First-principles data

a pair of neutral Ge and Kr atoms in vacuum (positive sign corresponds to δ+ on Kr, lowest electronic state obtained) was studied in scalar-relativistic r2SCAN, where its dipole at 1.2 Å internuclear separation equals 4.40 D, its dipole at 1.3 Å internuclear separation equals 4.56 D, its dipole at 1.4 Å internuclear separation equals 4.65 D, its dipole at 1.5 Å internuclear separation equals 4.66 D, its dipole at 1.6 Å internuclear separation equals 4.59 D and its dipole at 1.8 Å internuclear separation equals 4.23 D. gaseous Pt(SiCl2CH3)(CH3)(cod) (cod: 1,5-cyclooctadiene) was studied in ωB97X-D3(BJ), where its μ_tot equals 6.28 D. gaseous GeMe3(NEtMe) was studied in PBE0-D3(BJ), where its molecular dipole equals 0.50 D, its energy of the highest occupied molecular orbital equals -5.77 eV, its calculated E_gap (HOMO-LUMO) equals 5.51 eV, its zero-point vibrational energy equals 578.4 kJ mol⁻¹, its S°(298 K) equals 477 J/(mol K) and its harmonic frequency of the mode with the highest IR intensity equals 835 cm^-1. gaseous Ir(hfac)(C2H4)2 (hfac: hexafluoroacetylacetonato) was studied in PBE0-D3(BJ), where its molecular dipole equals 1.23 D, its energy of the highest occupied molecular orbital equals -6.44 eV, its calculated E_gap (HOMO-LUMO) equals 3.53 eV, its zero-point vibrational energy equals 467.5 kJ mol⁻¹, its S°(298 K) equals 574 J/(mol K) and its harmonic frequency of the mode with the highest IR intensity equals 1241 cm^-1. Within PBE0-D3(BJ), gaseous Zr(NMe2)3(iPr-amd) (iPr-amd: N,N'-diisopropylacetamidinato) is found to have a molecular dipole of 2.71 D, an energy of the highest occupied molecular orbital of -5.32 eV, a calculated E_gap (HOMO-LUMO) of 4.96 eV, a zero-point vibrational energy of 1281.1 kJ mol⁻¹, a S°(298 K) of 773 J/(mol K) and a harmonic frequency of the mode with the highest IR intensity of 1590 cm^-1. gaseous [InF3]2 was studied in PBE0-D3(BJ), where its molecular dipole equals 0.01 D, its energy of the highest occupied molecular orbital equals -11.41 eV, its calculated E_gap (HOMO-LUMO) equals 7.75 eV, its zero-point vibrational energy equals 31.6 kJ mol⁻¹, its S°(298 K) equals 451 J/(mol K) and its harmonic frequency of the mode with the highest IR intensity equals 451 cm^-1. a pair of neutral S and Nb atoms in vacuum (positive sign corresponds to δ+ on Nb, lowest electronic state obtained) was studied in scalar-relativistic r2SCAN, where its dipole at 0.5 Å internuclear separation equals -0.76 D, its dipole at 0.6 Å internuclear separation equals -0.68 D, its dipole at 0.7 Å internuclear separation equals 2.34 D, its dipole at 0.8 Å internuclear separation equals 2.00 D, its dipole at 0.9 Å internuclear separation equals -0.03 D and its dipole at 1 Å internuclear separation equals 1.08 D. a pair of neutral N and Bi atoms in vacuum (positive sign corresponds to δ+ on Bi, lowest electronic state obtained) was studied in scalar-relativistic r2SCAN, where its dipole at 1.8 Å internuclear separation equals 3.74 D and its dipole at 2 Å internuclear separation equals 3.54 D.